Formula; Symmetry; Case; Functional; Remark; Result
rhombohedral InSnBr3; R3c, no. 161; -; r2SCAN+rVV10; -; volume 34 Å³ per atom
rhombohedral Y2Mn5Co12; R-3m, no. 166; -; r²SCAN; -; energy of formation -0.1 eV per atom
monoclinic TiNb5C6; C2/m, no. 12; -; RPBE; -; adsorption energy of O by RPBE 0.02 eV
tetragonal CuAlOS; P4/nmm, no. 129; -; HSE06; -; theoretical least direct gap 1.69 eV
orthorhombic Ba2ZnO3 (013); Pnma, no. 62; -; r²SCAN; -; ionization potential 3.6 eV
antiperovskite Ca3BiN; Pm-3m, no. 221; -; r²SCAN; -; energy of formation -1.2 eV per atom
tetragonal Fe3Pt7; P4/mmm, no. 123; -; r²SCAN; -; theoretical band gap 0.0 eV
HgZn2S3; Imm2; -; HSE06; -; "theoretical least direct gap 2.07 eV; theoretical band gap with spin-orbit coupling 2.06 eV"
ErNiGe; Pnma; -; r²SCAN; -; volume 17 Å³ per atom
orthorhombic ZrTaN3; Pnma, no. 62; point defect Rh_Zr; the study of a defect (r2SCAN, against HSE06's band edges); -; "defect's formation energy in mid-gap, under the growth that favours it 4.25 eV; defect's formation energy in mid-gap on its cheapest site, under the growth that favours it 4.25 eV"
NiAs-type CuSn (11-22); P63/mmc, no. 194; -; r²SCAN; -; adsorption energy of whole NH3 in r2SCAN -0.67 eV
rhombohedral SrSc2O (01-15); R-3m, no. 166; -; r²SCAN; perhaps lowered by a distortion; surface energy 0.5 J/m²
VPd6Au; Fm-3m; -; r²SCAN; -; "density 12.13 g/cm³; energy above competing phases 60 meV/atom; cohesive energy 4.23 eV/atom; states at Fermi level 0.95 per eV per atom"
padmaite (BiPdSe); -; -; r2SCAN+rVV10; -; volume 23 Å³ per atom
rhombohedral Lu2Fe3Al; R-3m, no. 166; -; r²SCAN; -; theoretical band gap 0.0 eV
orthorhombic CdInSbTe; Pmn21, no. 31; -; HSE06+D3; -; "theoretical least direct gap 1.04 eV; theoretical band gap with spin-orbit coupling 0.82 eV; density 5.92 g/cm³; energy above competing phases 20 meV/atom"
Hf3SiN2; P63/mmc; (20-21) surface; PBEsol; -; surface energy 2.0 J/m²
cubic ScTi3O; Pm-3m, no. 221; -; r²SCAN; -; bulk modulus 131 GPa
triclinic Mn16MoSi15O48; P1, no. 1; -; r2SCAN+U; -; "largest atomic moment 4.24 μB; magnetisation 0.10 T; lead of parallel spins over the best other order -19 meV per magnetic atom"
Cs2CaTe2; Ibam; -; r²SCAN; -; bulk modulus 14 GPa
monoclinic Pt3Bi4Te2; P21, no. 4; -; PBEsol; -; "density 12.45 g/cm³; energy above competing phases 2 meV/atom; states at Fermi level 0.47 per eV per atom"
Sr4PtO6; R-3c; -; HSE06; -; theoretical least direct gap 3.97 eV
orthorhombic Mn6AlGe; Cmmm, no. 65; -; r²SCAN; -; net moment 0.4 μB per atom
monoclinic C6H12O; Pc, no. 7; -; r2SCAN+rVV10; -; "shear modulus 7 GPa; Young's modulus 17 GPa"
orthorhombic La2NBr2F; Ibam, no. 72; -; HSE06; -; theoretical band gap 3.9 eV
fergusonite ErTaO4; C2/c, no. 15; -; r²SCAN; -; "shear modulus 80 GPa; Young's modulus 209 GPa"
monoclinic ordered Ba0.2Sr0.8O; C2/m, no. 12; -; HSE06 with spin-orbit coupling where it matters, over all directions; -; mean electron mass 0.53 electron masses
altaite (PbTe); -; -; r2SCAN+rVV10; -; net moment 0.0 μB per atom
orthorhombic Ba4MnTiO8; Cmmm, no. 65; -; r2SCAN+U; -; energy of a vacancy of O in a face 2.97 eV
orthorhombic SrHgCd2; Cmcm, no. 63; -; r²SCAN; -; volume 26 Å³ per atom
tetragonal ScCuIn2 (001); I4/mmm, no. 139; -; BEEF-vdW, on RPBE's structures; -; "adsorption energy of H by BEEF-vdW 0.12 eV; adsorption energy of S by BEEF-vdW -2.19 eV; adsorption energy of H less that of S by BEEF-vdW 2.31 eV"
hexagonal Ba8Zn7Tc(CO3)8F16; P-6, no. 174; -; PBE0; the magnetic order is undecided; "largest atomic moment 1.80 μB; magnetisation 0.04 T"